Calculations on Ni7PtSi8 (P-1, triclinic) with r²SCAN yield a volume of 12 Å³ per atom.